DFT results

r²SCAN+rVV10 run on pristine Ag(111) surface, etch step HCl(g) → Cl (on 3 Ag) + H (on 3 Ag) (HCl breaking its H-Cl bond), 1.15 nm² cell finished: Bader atomic charge of the reacting chlorine atom in the transition-state structure = -0.47 e, Bader atomic charge of the reacting hydrogen atom in the transition-state structure = 0.08 e
r²SCAN+rVV10 run on pristine Mo(110), reaction MoO2Cl2 → MoO2Cl* + Cl* at a full inhibitor layer of ethanol (bound by EtOH → C2H5O* + ½ H2; 5.9 per nm²), less one molecule per cell,, 1.54 nm² cell (remark: an unconfirmed saddle; the reference layer relaxed to a lower form) finished: QTAIM charge of the reacting Cl atom at the transition state = -0.64 e